First-principles data

compound & space group & system & method & remark & result \\
\hline
pristine NiAl (110) facet & - & intact adsorbed NbCl5, coverage 1.08 per nm² & r2SCAN on r2SCAN+rVV10 geometries & - & work function with the adsorbate 5.70 eV \\
a-In-Zn-O (cation ratio In:Zn = 1:2) & - & Zn atom (bonded to 4 O at 1.93 to 2.01 Å), defect-free, quenched sample 5 & r2SCAN with semicore states & such values missed their lab check; a learned potential made the glass & quadrupole coupling C_Q of ⁶⁷Zn -8.5 MHz \\
H$_3$O⁺-assisted hydrolysis of Sn(OH)$_3$–OSn(OH)$_3$ (a cluster mimicking SnO$_2$) at the Sn–O bond in water & - & 4 further explicit waters, etchant at 1 mol/L, hydrolysis & ωB97M-V/SMD//B3LYP-D4 & this method missed its lab check; includes the metal's uptake of water; the metal may hold too few waters; forms with a further bridge, which can be much lower, were left out & Gibbs energy of the reactant complex relative to the separated reactants (25 °C) -108.9 kJ/mol; Gibbs energy of the transition state relative to the separated reactants (Sn-O breaks and 2 H transfers, 25 °C) -57.8 kJ/mol; Gibbs energy of the product complex relative to the separated reactants (25 °C) -93.8 kJ/mol \\
amorphous In-Ga-Zn oxide (In:Ga:Zn = 2:1:3) & - & random atom, defect-free & HSE06 ΔSCF on r2SCAN geometries & not checked against measurements; a learned potential made the glass & core-level Ga 2p binding-energy shift (relative to its element's mean in the defect-free film, mean over 14 sites) 0.02 eV; core-level Ga 2p binding-energy shift (relative to its element's mean in the defect-free film, lowest of 14 sites) -0.32 eV; core-level Ga 2p binding-energy shift (relative to its element's mean in the defect-free film, highest of 14 sites) 0.35 eV; scatter (1σ) of the core-level Ga 2p binding-energy shift (over 14 sites) 0.21 eV; core-level Ga 2p binding-energy shift (relative to its element's mean in the defect-free film, mean over the 9 sites where it's bonded to 4 O) 0.09 eV; core-level Ga 2p binding-energy shift (relative to its element's mean in the defect-free film, mean over the 5 sites where it's bonded to 5 O) -0.10 eV \\
Ge(100)-p(2×2) (clean, buckled dimers) & - & surface Ge atom (bonded to 3 Ge, and to O of the adsorbate; 0.6 Å below the adsorbate-free surface's top heavy atom; one of 2 alike) beside intact adsorbed O2, coverage 0.78 per nm² & r2SCAN+rVV10 & at best metastable, as a reacted form is lower & shortest bond length Ge-Ge 2.42 Å; longest bond length Ge-Ge 2.46 Å; bond length Ge-O (to the adsorbate) 1.87 Å \\
wurtzite AlN & P63mc & Si on Al's site next to interstitial N, charge +1, spin 1/2, about Cs symmetry, nucleus: Al with 4 N at 1.86 to 1.88 Å, 2.9 Å from the atom with the most spin & DFT-HSE06 & - & quadrupole coupling eQVzz/h of ²⁷Al 7.04 MHz; field-gradient asymmetry η 0.29; net spin on the atom (in its Voronoi cell) 0.000 electrons; net s spin on the atom (in its PAW sphere) -0.001 electrons; net p spin on the atom (in its PAW sphere) -0.003 electrons; net d spin on the atom (in its PAW sphere) 0.002 electrons \\
Ta((CH3)3CN)(HN(CH3)2)(NH) adsorbed on N-terminated ε-TaN(10-11) & - & - & r2SCAN+rVV10//rev-vdW-DF2 & the same calculation in rev-vdW-DF2 missed its lab check & formation energy (against Ta(s), CH4(g), NH3(g) and H2(g)) 0.19 eV \\
Ru at the Σ5 (210)[001] symmetric tilt grain boundary in bcc W & - & 1.11 solute atoms per nm² & DFT-r2SCAN & this method missed its lab check & segregation energy from its most stable site in bulk W (negative if bound) (most stable site) -1.47 eV \\
Ge$_4$SeS$_3$ & P$\bar{1}$, No. 2 & Sc on the Ge site, an ordered alloy, on the 2i site with 3 S neighbours at a mean 2.44 Å, with the pure elements as reservoirs & rev-vdW-DF2 with HSE06 band edges & not checked against measurements & formation energy with Fermi level in mid gap -2.46 eV; most stable charge with Fermi level in mid gap 1 e \\
the reaction SiH3Cl* → SiH3* + Cl* on Ni/Si-terminated NiSi(111) precovered with 6.9 Cl per nm² & - & 1.16 nm² cell & RPBE//rev-vdW-DF2 & the layer rearranges into a higher form than its reference, and a lower one may exist; the surface itself rearranges; DFT didn't follow the whole path & reverse activation barrier from the separately adsorbed products 1.69 eV \\
cubic diamond (carbon) & - & substitutional Ni impurity, charge +2, no free-carrier scattering, 1e20 defects/cm³ & r2SCAN + T-matrix and Boltzmann transport & this method missed its lab check on dopants that give free carriers & mean phonon-defect scattering rate from the force-constant change alone (4 THz) 0.27 ns⁻¹; mean phonon-defect scattering rate from the force-constant change alone (6 THz) 1.5 ns⁻¹; mean phonon-defect scattering rate from the force-constant change alone (8 THz) 5.6 ns⁻¹; mean phonon-defect scattering rate from the force-constant change alone (12 THz) 150 ns⁻¹; mean phonon-defect scattering rate from the force-constant change alone (16 THz) 120 ns⁻¹; mean phonon-defect scattering rate from the force-constant change alone (24 THz) 100 ns⁻¹ \\
a-In-Ga-O (cation ratio In:Ga = 1:1) & - & O atom (bonded to 3 Ga; 2.68 Å from the defect) at an O vacancy holding one H (charge +1; as H on metal; the missing O was bonded to 1 In and 2 Ga; nearest metals Ga at 1.9 Å, Ga at 1.9 Å, In at 2.4 Å, In at 3.4 Å and Ga at 3.5 Å) & LAK on r2SCAN geometries & such values missed their lab check; a learned potential made the glass & quadrupole coupling C_Q of ¹⁷O 5.54 MHz \\